DFT results

When the reaction [C2H5S]* + MoCl5 → Cl* + [C2H5S]MoCl4 at a full inhibitor layer of ethanethiol (bound by EtSH + OH* → C2H5S* + H2O; 4.5 per nm²) on amorphous Al2O3 with 7.2 OH per nm² (1.11 nm² cell, gas at 10 Pa) is calculated with transition-state theory on HSE06-D3(BJ)//r2SCAN+rVV10 (remark: not checked against measurements; from a constrained structure, not a true saddle; one patch of a glass that a learned potential made; the slab has a lower form; with estimated vibrations), the log10 of the net rate per site in s⁻¹, ignoring competing reactions (250 °C) is 4.1, the log10 of the net rate per site in s⁻¹, ignoring competing reactions (400 °C) is 3.7 and the log10 of the net rate per site in s⁻¹, ignoring competing reactions (550 °C) is 2.7. We ran transition-state theory on rev-vdW-DF2//r2SCAN+rVV10 on the reaction WF6 → WF5* + F* at a full inhibitor layer of acetylacetone (enol) (bound by Hacac + NH2* → C5H7O2* + NH3; 3.4 per nm²), less one molecule per cell, on amorphous Si3N4 with 4.3 NH2 and 4.3 NH per nm² (1.16 nm² cell, gas at 10 Pa) (remark: not checked against measurements; a product has no bond to the surface, and might desorb; a surface atom is drawn up, over an unknown barrier; an unconfirmed saddle; its edge-sharing tetrahedra may be unusually reactive; one patch of a glass that a learned potential made; the slab has a lower form; with estimated vibrations) and found that its log10 of the net rate per site in s⁻¹, ignoring competing reactions (250 °C) is -12.8, its log10 of the net rate per site in s⁻¹, ignoring competing reactions (400 °C) is -9.7 and its log10 of the net rate per site in s⁻¹, ignoring competing reactions (550 °C) is -7.8. We ran transition-state theory on r2SCAN+rVV10 on the reaction Hf(NMe2)4 → C8H23HfN4* + H* (by C-H scission; Hf(NMe2)4 = tetrakis(dimethylamido)hafnium) at a full inhibitor layer of 3-hexyne (bound by hexyne → C6H9* + ½ H2; 2.7 per nm²) on pristine Cu(111) (1.48 nm² slab cell, gas phase at 10 Pa) (remark: not checked against measurements; a product has no bond to the surface, and might desorb; an unconfirmed saddle; assumes that the H is carried off; the inhibitors move aside, over an unknown barrier; with estimated vibrations) and found that its log10 of the net rate per site in s⁻¹, ignoring competing reactions (150 °C) is -15.7, its log10 of the net rate per site in s⁻¹, ignoring competing reactions (250 °C) is -13.8 and its log10 of the net rate per site in s⁻¹, ignoring competing reactions (350 °C) is -12.4. When the reaction [CHO2]* + Mo(CO)6 → [CHO2]Mo(CO)5* + CO at a full inhibitor layer of HCOOH (bound by HCOOH + OH* → CHO2* + H2O; 4.1 per nm²), less one molecule per cell, on amorphous SiO2 with 4.1 OH per nm² (1.45 nm² cell, gas at 10 Pa) is calculated with transition-state theory on rev-vdW-DF2//r2SCAN+rVV10 (remark: not checked against measurements; from a constrained structure, not a true saddle; one patch of a glass that a learned potential made; the slab has a lower form; with estimated vibrations), the log10 of the net rate per site in s⁻¹, ignoring competing reactions (150 °C) is -10.4, the log10 of the net rate per site in s⁻¹, ignoring competing reactions (250 °C) is -8.4 and the log10 of the net rate per site in s⁻¹, ignoring competing reactions (350 °C) is -6.9.